LAK predicts that Cl6 K1 Rb1 Sn1 [I-4] (remark: doubtful) has a hole eff. mass (directional harmonic avg.) of 2.096 m0.

GGA-PBEsol predicts that Mg3 Se2 Te1 [Immm] has a hole eff. mass (directional harmonic avg.) of 0.453 m0, a polycrystalline shear modulus in the Voigt-Reuss-Hill approximation of 39.15 GPa, a Young's modulus E in the Hill approximation of 96.19 GPa, a median photon energy of the optical transitions of 4.927 eV and a polycrystalline Poisson's ratio ν (Hill average) of 0.229.

GGA-PBEsol gives palmierite-type K₂PbMo₂O₈ (lattice fixed to that of Tl₂PbMo₂O₈) a hole eff. mass (directional harmonic avg.) of 1.166 m0.

GLLB-SC gives vacancy-ordered double perovskite Cs₂PtCl₆ (+1.6% axial strain in the [110] direction) (remark: doubtful) a hole eff. mass (directional harmonic avg.) of 4.413 m0.